Calculated properties

According to RPBE//rev-vdW-DF2, the reaction Co(Me-amd)2* + H* → Co(Me-amd)* + HMe-amd* on Si-terminated CoSi2(111) (HMe-amd: N,N'-dimethylacetamidine, Me-amd: N,N'-dimethylacetamidinate) has an activation barrier from the separately adsorbed reactants of 0.77 eV.

At the rev-vdW-DF2//r2SCAN+rVV10 level, the reaction AlCl3 → AlCl2* + Cl* at a full inhibitor layer of aniline (bound by aniline → C6H6N* + ½ H2; 1.9 per nm²), less one molecule per cell, on Ru(0001) (clean surface) (in-plane cell area 1.57 nm²) (remark: not checked against measurements) shows a transition-state energy (relative to the separated reactants) of -2.43 eV, an activation barrier (from the adsorbed state) of 0.03 eV, a shift of the transition-state energy by the inhibitor (inhibited less uninhibited surface, each at its best site) of -0.17 eV and a reaction energy (from the separated reactants to the adsorbed products) of -2.85 eV.

At the r2SCAN+rVV10 level, ZrO₂ in the tetragonal P42/nmc structure with Cd replacing 9.38% of the cations, charge-balanced by vacancies on 4.69% of the O sites (0 GPa, Zr₂₉Cd₃O₆₁ quasirandom supercell, single configuration) (remark: not checked against measurements; the tetragonal cell is distorted, and is tetragonal only on average) shows a calculated band gap (counting any defect levels) of 3.84 eV.

At the ωB97M-V/SMD//B3LYP-D4 level, the aqueous cleavage of the B-O bond of B(OH)2-OSi(OH)3 (a cluster model of borosilicate glass) by HF with acetic acid (associative route in 1 M pre-associated etchant with 3 extra explicit solvent waters) (remark: this method missed its lab check) shows a Gibbs energy barrier at 25 °C (largest rise from the reactants or any minimum reached first) of 40.4 kJ/mol and a log10 of the Eyring rate per bond in s⁻¹ (25 °C, 1 mol/L of preassociated etchant) of 5.7.

At the ωB97M-V/SMD//B3LYP-D4 level, the breaking of the Si-N bond of the SiN_x model cluster Si(NHSiH₃)₂(OH)-NHSiH₃ by the H₃PO₄/H₃O⁺ pair in water (associative route in 1 M pre-associated etchant with 3 extra explicit solvent waters) (remark: this method missed its lab check) shows an electronic energy of the third transition state relative to the separated reactants (Si-N breaks) of -62.7 kJ/mol and an electronic energy of the product complex relative to the separated reactants of -110.1 kJ/mol.

According to rev-vdW-DF2, atomic H adsorbed on Mo(110) precovered with 1.7 PhEt per nm² (1.75 nm² cell, PhEt: ethylbenzene) (remark: the search may have missed a lower arrangement of the layer) has a shortest bond from adsorbate H to surface Mo of 1.94 Å.

At the LDA on r2SCAN+rVV10 geometries level, a 180° ferroelectric domain wall lying in the (112̄0) plane of wurtzite Al₀.₉₁₇Mg₀.₀₄₂Hf₀.₀₄₂N (armchair polarity-inversion boundary, single sample of random alloy occupancy over 240 sites) (remark: not checked against measurements) shows a wall energy of 282 mJ/m² and a mean barrier for the wall to move one step, held flat of 277 mJ/m².

At the DFT (PBEsol) level, an O vacancy in a stack of monoclinic HfO2(001) between TaC(001) electrodes (2.1 Å from the electrode's outer plane at interface 1, at a site bonded to 2 Hf + 1 Ta, 7.5×10¹³ per cm²) (remark: one site in one model; includes another atom's leaving its site) shows a number of Bader electrons that the electrode gains from the defect of 0.62.

According to PBEsol on r2SCAN geometries, Ir on Ta's site in amorphous TaN (mean over sites) (remark: not checked against measurements; a learned potential made the glass; some hops don't start from their lowest state; sites were chosen for an easy hop of the host's atom) has a barrier to hop into a neighbouring Ta vacancy of 0.56 eV.

According to HSE06-D3(BJ)//r2SCAN+rVV10, the reaction Al* + 3 F* + 2 Al(CH3)3(g) → Al vacancy + 3 AlF(CH3)2(g) at a top Al atom (originally bonded to 3 F and 3 O) on fluorinated α-Al₂O₃(0001), θ(F) = 10.2 nm⁻² (rebuilt surface, 1.37 nm² simulation cell) (remark: r2SCAN+rVV10 missed its lab check on which materials etch; the starting site has a lower form; the surface has many rebuilt forms, and lower ones may exist) has an overall reaction energy per atom removed of 4.00 eV.

According to RPBE on rescaled r2SCAN geometries, a freestanding (111) thin film (t = 0.21 nm) of copper (Cu) in Fm3̄m, cubic (1 atom thick, at 300 K, current in the [101̄] direction) (remark: not checked against measurements) has a ballistic conductance per width of 3.47 G₀/nm, a ballistic conductance per cross-sectional area of 1.27 ×10¹⁵ S/m², a ratio to the bulk's ballistic conductance per area of 1.13 and a ratio to the bulk's conductivity (at the same constant relaxation time) of 1.28.

According to rev-vdW-DF2, an ordered monolayer of the thiol C11H24S (R-SH → RS* + H*, R = undecyl, H* on a surface anion) on clean monoclinic WO₃(001) (remark: this kind of calculation missed its lab check; at one density or more, protons moved, so the layer isn't quite the equation's product) has a packing density with the lowest energy per molecule (out of 1.84 and 3.69) of 3.69 molecules/nm².

According to r2SCAN ΔSCF on r2SCAN+rVV10 geometries, a surface O atom (bonded to 2 Hf, and to Hf of the adsorbate; 0.1 Å below the adsorbate-free surface's top heavy atom) beside reacted Hf(NMe2)4 (turned into C8H25HfN4 (with H from the slab, on Hf and O)) on surface-hydroxylated m-HfO₂(001) (7.6 OH_br/nm²) (adsorption density 0.95 nm⁻²) (remark: its lab check passed, but had no case like this; other products may be lower) has a core-level O 1s binding energy (from the vacuum level of the adsorbate-free surface, calibrated to one measured line) of 535.08 eV, a core-level O 1s binding-energy shift (relative to the substrate's own line) of -0.22 eV, an initial-state part of the O 1s shift (relative to the substrate's own line) of -0.22 eV and a final-state (screening) part of the O 1s shift (relative to the substrate's own line) of 0.00 eV.

According to r2SCAN on r2SCAN+rVV10 geometries, intact adsorbed HF on bare amorphous InGaZnO4 (coverage 0.86 per nm²) (remark: one small patch, and a learned potential made the glass; at best metastable, as a reacted form is lower) has a shift of the vacuum level by the adsorbate (relative to the adsorbate-free surface) of 0.15 eV.

At the PBE0-D3(BJ)//ωB97X-D3(BJ) level, the gas-phase dissociative electron attachment e⁻ + SnF4(py) → SnF3(py)⁻ (as loosely held pieces) + F (py: pyridine) (remark: not checked against measurements) shows a thermochemical threshold energy at 0 K of 1.14 eV.

According to r2SCAN with half a core hole, an O atom (neighbours Ga at 1.93 Å (which has 4 O), Zn at 1.94 Å (3 O), Zn at 2.00 Å (4 O), Zn at 2.16 Å (4 O); 2.61 Å from the defect) at an O vacancy (charge +2; the missing O was bonded to 2 In and 2 Zn; nearest metals Zn at 2.3 Å, In at 2.5 Å, Zn at 2.6 Å, In at 3.1 Å and In at 3.3 Å) in amorphous 4:2:3 indium-gallium-zinc oxide (broadening of 1 eV, energy axis shifted so the ZnO peak matches experiment) (remark: such values missed their lab check; a learned potential made the glass) has an onset of the O K-edge absorption (where the cross-section reaches 0.25 Mb) of 532.23 eV, a centroid of the O K-edge absorption (over 528 to 548 eV) of 538.73 eV, a peak energy of the O K-edge absorption (1st of 4 peaks) of 534.6 eV, a peak energy of the O K-edge absorption (2nd of 4 peaks) of 538.1 eV, a peak energy of the O K-edge absorption (3rd of 4 peaks) of 542.0 eV and a peak energy of the O K-edge absorption (4th of 4 peaks) of 546.7 eV.

According to harmonic transition-state theory on rev-vdW-DF2, the reaction CH2CC* → CHCC* + H* on Ni/Si-terminated NiSi(111) (remark: this method missed its lab check on barriers) has a log10 of the forward rate constant in s⁻¹ (200 °C) of 6.1, a log10 of the forward rate constant in s⁻¹ (300 °C) of 7.3, a log10 of the forward rate constant in s⁻¹ (400 °C) of 8.2 and a log10 of the backward rate constant in s⁻¹ (300 °C, per site at unit coverages) of 3.7.

According to r2SCAN meta-GGA, the N_O-C_Si complex in quartz (silicon dioxide) in P3₂21, trigonal (charge state -1) has a Bader charge of O (one atom 1.8 Å from the defect's centre) of -1.38 e, a Bader charge of O (mean over 2 atoms 1.9 Å from the defect's centre) of -1.38 e, a Bader charge of Si (one atom 2.2 Å from the defect's centre) of 3.18 e, a Bader charge of Si (one atom 2.9 Å from the defect's centre) of 3.22 e, a Bader charge of O (one atom 3.0 Å from the defect's centre) of -1.62 e and a Bader charge of O (one atom 3.2 Å from the defect's centre) of -1.62 e.

According to rev-vdW-DF2, Mo(NH₂)(OH)* + H* → Mo(NH₂)* + H₂O* on the Mo/N-terminated β-Mo₂N(001) surface (remark: a much lower path may exist) has a Mo-O distance in the transition state (breaking bond) of 3.30 Å, a O-H distance in the transition state (forming bond) of 1.36 Å, a magnitude of the transition state's imaginary frequency (rigid slab) of 1288 cm-1, a net Bader charge on the adsorbate in the transition state of -0.46 e and a zero-point correction to the forward barrier of -0.03 eV.

At the transition-state theory on PBEsol with r2SCAN+rVV10's prefactor level, a single Ir adatom at a B-type step on Ir(111) with 50% Sn in the edge row, at every other site (remark: the same calculation in r2SCAN+rVV10 missed its lab check on barriers; the adatom is metastable, as it's lower once it enters or rearranges the surface; the added element's arrangement is assumed) shows a rate per path of descending the step by a hop (25 °C) of 2.8e-05 s⁻¹, a rate per path of descending the step by a hop (100 °C) of 0.065 s⁻¹, a rate per path of descending the step by a hop (250 °C) of 450 s⁻¹ and a rate per path of descending the step by a hop (400 °C) of 60000 s⁻¹.

At the CCSD(T)//ωB97X-D3(BJ) level, the gas-phase dissociation TiCl3(NH3) → TiCl2(NH3) + Cl (remark: not checked against measurements; some of this molecule's thresholds have a large triples correction) shows a bond dissociation energy at 0 K of 4.58 eV.

According to r2SCAN meta-GGA, O vacancy in a-In₂O₃ (sample #2, 180 atoms) (remark: a learned potential made the glass; not checked against measurements; the RPA puts such levels lower in energy; the neutral vacancy may ionise in a larger cell) has a transition level below conduction band (+2/0, between each charge's most stable site) of -0.73 eV.

At the r2SCAN meta-GGA level, H diffusion in bulk fcc Al (remark: this method missed its lab check) shows a migration barrier of the interstitial H of 0.21 eV.

At the B2GP-PLYP-D3(BJ)//ωB97X-D3(BJ) level, the gas-phase dissociative electron attachment e⁻ + InCl2(OtBu) → InCl2 + OtBu⁻ (remark: not checked against measurements) shows a thermochemical threshold energy at 0 K of 1.28 eV.